When MgZnSSe (P3m1) (-2% biaxial strain in the (0001) plane) is calculated with MACE-MPA-0 (machine-learned potential), the total energy per atom referenced to zero strain is 6.313 meV atom⁻¹ and the average in-plane stress (σ_xx + σ_yy)/2 (tensile > 0) is -2.202 GPa. When SnGe (C2/m) (+2.25% biaxial strain in the (001) plane) is calculated with GFN1-xTB (tight binding), the average volume per atom is 20.4 Å^3/atom. When ScAgCl4 (P2/m) is calculated with PBE+D3(BJ), the incompressibility is 17 GPa. We ran DFT (LDA) on Al3PAsSb (P3m1) and found that its formation energy is -0.39 eV per atom. When TaNb4VN6 (P4/mmm) (at 10 GPa) is calculated with DFT-PBEsol, the ΔV/V_0 is -2.798 %. We ran DFT (LDA) on Zr2InC MAX phase (P63/mmc) (-3% biaxial strain in the (0001) plane) and found that its average volume per atom is 16.9 Å^3/atom. We ran DFT-PBE on MoNi3 (Pmmn) (+2.25% shear strain between [010] and [001]) and found that its density of states within about 0.2 eV of the Fermi energy is 0.786 states/eV per atom. We ran rev-vdW-DF2 on In3Ga3S2Se4 (Cm) (-1% uniaxial strain along [100]) and found that its electron effective mass is 0.10 m_0. When Cu6Zn (R-3m) (+3% biaxial strain in the (0001) plane, other dimensions held) is calculated with DFT-PBEsol, the theoretical bandgap is 0.00 eV. We ran MACE-MPA-0 (machine-learned potential) on Rb2PbO3 (Cmcm) (remark: without LO-TO splitting) and found that its highest Γ-point phonon frequency is 562 cm^-1. We ran DFT-r2SCAN on MgZnSe2 (P3m1) (remark: without LO-TO splitting) and found that its highest Γ-point phonon frequency is 294 cm^-1. When AlInO3 (P63/mmc) is calculated with DFT-PBE, the formation energy is -2.23 eV per atom.